DFT results

We ran r2SCAN+rVV10 on a bilayer of GaSe-type GaInS2 (S-In-Ga-S from the bottom) on SnS2 sliding from AbC AccA to AbC BaaB stacking (sites lettered from the bottom, anions in capitals, strained to a common lattice) (remark: not checked against measurements) and found that its lattice constant a is 3.682 Å, its in-plane biaxial strain of the SnS2 layer is 0.74 %, its biaxial strain of the GaSe-type GaInS2 (S-In-Ga-S from the bottom) layer is -0.74 %, its magnitude of the electrostatic potential step across a lone GaSe-type GaInS2 layer on this lattice is 0.437 V, its change in the electrostatic potential jump, upper minus lower vacuum is -22.7 mV and its out-of-plane 2D switchable polarisation (magnitude of ΔPz/2) is 0.101 pC/m.